First-principles data

We ran HSE06 on a silver-for-indium substitution in bixbyite In₂O₃ (C2-symmetric In site, neutral) and found that its on-site force constant of Ag (softest direction) is 9.3 eV/Å², its on-site force constant of Ag (intermediate direction) is 27.9 eV/Å² and its on-site force constant of Ag (stiffest direction) is 28.9 eV/Å².